Formula  System  Method  Remark  Smallest-magnitude principal value of the ¹¹⁹Sn hyperfine tensor [MHz]  A(¹¹⁹Sn) principal value (middle in magnitude) [MHz]  Principal ¹¹⁹Sn hyperfine coupling constant of largest magnitude [MHz]
rutile tin(IV) oxide  Mo substituting for Sn, charge +1, spin 1/2, about D2h symmetry, nucleus: Sn with 6 O at 2.05 to 2.10 Å, 3.21 Å from the atom with the most spin, mean of 2 alike  DFT-HSE06  the isotropic part lacks core polarization  -871  -877  -919